DFT results

transition-state theory on optB88-vdW//r²SCAN+rVV10 run on β-Si3N4(0001) with 6.0 OH and 6.0 NH per nm², reaction O-H* + MoO2Br2 → O-MoO2Br* + HBr, 1.50 nm² cell, gas at 10 Pa (remark: r2SCAN+rVV10 missed its lab check on sticking probabilities; the slab has a lower form) finished: Arrhenius activation energy of the reaction from the adsorbed state (250 °C) = 0.87 eV, log10 of the rate constant of the reaction from the adsorbed state in s⁻¹ (250 °C) = 5.2, log10 of the reverse rate constant in s⁻¹ (250 °C) = 9.0, log10 of the reaction probability per collision (250 °C) = -5.6
transition-state theory on rev-vdW-DF2//r²SCAN+rVV10 run on clean Cu(111) surface, reaction Ru(EtCp)2 → Ru(EtCp)* + EtCp* (Ru(EtCp)2 = bis(ethylcyclopentadienyl)ruthenium) at a full inhibitor layer of benzotriazole (bound by benzotriazole → C6H4N3* + ½ H2; 4.7 per nm²), cell footprint 1.48 nm², gas pressure set to 10 Pa (remark: not checked against measurements; a surface atom is drawn up, over an unknown barrier; from a constrained structure, not a true saddle; with estimated vibrations) finished: Arrhenius activation energy of the reaction from the adsorbed state (250 °C) = 4.21 eV, log10 of the rate constant of the reaction from the adsorbed state in s⁻¹ (250 °C) = -26.7, log10 of the reaction probability per collision (250 °C) = -40.9
transition-state theory on rev-vdW-DF2//r²SCAN+rVV10 run on amorphous SiO2 with 4.1 OH/nm², reaction [C6H14Si]H* + RuO4 → [C6H14Si]ORuO2(OH)* at a full inhibitor layer of butyl(dimethylamino)dimethylsilane (bound by SiMe2(nBu)(NMe2) + H* → SiC6H15* + C2H7N; 2.1 per nm²), less one molecule per cell,, cell footprint 1.45 nm², gas pressure set to 10 Pa (remark: not checked against measurements; one patch of a glass that a learned potential made; the slab has a lower form; with estimated vibrations) finished: Arrhenius activation energy of the reaction from the adsorbed state (250 °C) = 0.91 eV, log10 of the rate constant of the reaction from the adsorbed state in s⁻¹ (250 °C) = 3.3, log10 of the reverse rate constant in s⁻¹ (250 °C) = -0.1, log10 of the reaction probability per collision (250 °C) = -9.8
transition-state theory on r²SCAN+rVV10 run on bare W(110), reaction [C4H10O3P]H* + Hf(OtBu)4 → [C4H10O3P]Hf(OtBu)3* + tBuOH (Hf(OtBu)4 = tetrakis(tert-butoxo)hafnium) at a full inhibitor layer of butylphosphonic acid (bound by BuPO3H2 → PC4H10O3* + ½ H2; 5.4 per nm²), less one molecule per cell,, 1.48 nm² cell, gas at 10 Pa (remark: not checked against measurements; a higher saddle may lie on the way; an inhibitor lifts off the surface, over an unknown barrier; an unconfirmed saddle; the reference layer relaxed to a lower form; with estimated vibrations) finished: Arrhenius activation energy of the reaction from the adsorbed state (250 °C) = 1.13 eV, log10 of the prefactor of the reaction from the adsorbed state in s⁻¹ (250 °C) = 9.7, log10 of the rate constant of the reaction from the adsorbed state in s⁻¹ (250 °C) = -1.2, log10 of the reaction probability per collision (250 °C) = -14.8
transition-state theory on rev-vdW-DF2//r²SCAN+rVV10 run on amorphous Al2O3 with 7.2 OH/nm², reaction O-H* + BCl3 → O-BCl2* + HCl, cell footprint 1.11 nm², gas pressure set to 10 Pa (remark: this method missed its lab check on sticking probabilities; a lower path may exist; includes a surface proton's move; one patch of a glass that a learned potential made; other bonds change too; the saddle may be that of another motion; the slab has a lower form; with estimated vibrations) finished: Arrhenius activation energy of the reaction from the adsorbed state (250 °C) = 0.69 eV, log10 of the rate constant of the reaction from the adsorbed state in s⁻¹ (250 °C) = 6.8
transition-state theory on rev-vdW-DF2//r²SCAN+rVV10 run on amorphous HfO2 with 6.7 OH/nm², reaction Ru(tmm)(CO)3 → Ru(tmm)(CO)2* + CO (Ru(tmm)(CO)3 = tricarbonyl(trimethylenemethane)ruthenium) at a full inhibitor layer of ethanol (bound by EtOH + OH* → C2H5O* + H2O; 5.9 per nm²), less one molecule per cell,, cell footprint 1.19 nm², gas pressure set to 10 Pa (remark: not checked against measurements; one patch of a glass that a learned potential made; with estimated vibrations) finished: Arrhenius activation energy of the reaction from the adsorbed state (250 °C) = 2.42 eV, log10 of the rate constant of the reaction from the adsorbed state in s⁻¹ (250 °C) = -10.1, log10 of the reverse rate constant in s⁻¹ (250 °C) = 11.5, Arrhenius activation energy of desorption of the gaseous product (250 °C) = 0.32 eV, log10 of the rate constant of desorption of the gaseous product in s⁻¹ (250 °C) = 10.8, log10 of the reaction probability per collision (250 °C) = -24.8
transition-state theory on optB88-vdW//r²SCAN+rVV10 run on clean TiN(100) surface, reaction MoF6 → MoF6* (between the inhibitors) at a full inhibitor layer of butanal (bound by butanal → C4H7O* + ½ H2; 5.6 per nm²), cell footprint 1.78 nm², gas pressure set to 10 Pa (remark: not checked against measurements; from a constrained structure, not a true saddle; the adsorbed precursor is ionized, so this holds only at about one per cell; the top may be a constrained point on the way into the layer; with estimated vibrations) finished: Arrhenius activation energy of the reaction from the adsorbed state (400 °C) = 0.76 eV, log10 of the rate constant of the reaction from the adsorbed state in s⁻¹ (400 °C) = 6.5
transition-state theory on optB88-vdW//r²SCAN+rVV10 run on amorphous TiO2 with 4.1 OH/nm², reaction O-H* + MoO2Cl2 → O-MoO2Cl* + HCl at a full inhibitor layer of acetylacetone (enol) (bound by Hacac + OH* → C5H7O2* + H2O; 2.0 per nm²), less one molecule per cell,, cell footprint 1.46 nm², gas pressure set to 10 Pa (remark: not checked against measurements; from a constrained structure, not a true saddle; one patch of a glass that a learned potential made; with estimated vibrations) finished: Arrhenius activation energy of the reaction from the adsorbed state (400 °C) = 0.63 eV, log10 of the rate constant of the reaction from the adsorbed state in s⁻¹ (400 °C) = 7.8, log10 of the reaction probability per collision (400 °C) = -1.4
transition-state theory on optB88-vdW//r²SCAN+rVV10 run on clean Ru(0001) surface, reaction HfCp(NMe2)3 → C11H22HfN3* + H* (by C-H scission; HfCp(NMe2)3 = (cyclopentadienyl)tris(dimethylamido)hafnium) at a full inhibitor layer of pyridine (bound by pyridine → pyridine*; 2.5 per nm²), cell footprint 1.57 nm², gas pressure set to 10 Pa (remark: not checked against measurements; an unconfirmed saddle; with estimated vibrations) finished: Arrhenius activation energy of the reaction from the adsorbed state (250 °C) = 0.92 eV, log10 of the rate constant of the reaction from the adsorbed state in s⁻¹ (250 °C) = -0.5, log10 of the reaction probability per collision (250 °C) = -10.4
transition-state theory on optB88-vdW//r²SCAN+rVV10 run on clean Pt(111) surface, reaction HfCl4 → HfCl3* + Cl* at a full inhibitor layer of acetic acid (bound by AcOH → C2H3O2* + ½ H2; 7.2 per nm²), less one molecule per cell,, cell footprint 1.67 nm², gas pressure set to 10 Pa (remark: not checked against measurements; an inhibitor lifts off the surface, over an unknown barrier; includes a rearrangement of the surface; the inhibitors move aside, over an unknown barrier; with estimated vibrations) finished: Arrhenius activation energy of the reaction from the adsorbed state (250 °C) = 0.08 eV, log10 of the rate constant of the reaction from the adsorbed state in s⁻¹ (250 °C) = 12.4, log10 of the reverse rate constant in s⁻¹ (250 °C) = 7.4, log10 of the forward rate per site in s⁻¹, ignoring the reverse reaction (250 °C) = 4.1
transition-state theory on optB88-vdW//r²SCAN+rVV10 run on amorphous WO3 with 4.1 OH per nm² (a model of tungsten's native oxide), reaction [C4H9S]* + MoCl5 → Cl* + [C4H9S]MoCl4 at a full inhibitor layer of butanethiol (bound by BuSH + OH* → C4H9S* + H2O; 4.1 per nm²), less one molecule per cell,, 1.46 nm² cell, gas at 10 Pa (remark: not checked against measurements; from a constrained structure, not a true saddle; one patch of a glass that a learned potential made; with estimated vibrations) finished: Arrhenius activation energy of the reaction from the adsorbed state (400 °C) = 1.49 eV, log10 of the rate constant of the reaction from the adsorbed state in s⁻¹ (400 °C) = 2.0, log10 of the reaction probability per collision (400 °C) = -4.4
transition-state theory on optB88-vdW//r²SCAN+rVV10 run on clean Mo(110) surface, reaction MoCl5 → MoCl4* + Cl* at a full inhibitor layer of diethyl disulfide (bound by Et2S2 → 2 C2H5S*; 2.6 per nm²), less one molecule per cell,, cell footprint 1.54 nm², gas pressure set to 10 Pa (remark: not checked against measurements; an unconfirmed saddle; the inhibitors move aside, over an unknown barrier; with estimated vibrations) finished: Arrhenius activation energy of the reaction from the adsorbed state (400 °C) = 0.07 eV, log10 of the rate constant of the reaction from the adsorbed state in s⁻¹ (400 °C) = 12.7, log10 of the reverse rate constant in s⁻¹ (400 °C) = 11.6, log10 of the forward rate per site in s⁻¹, ignoring the reverse reaction (400 °C) = 4.1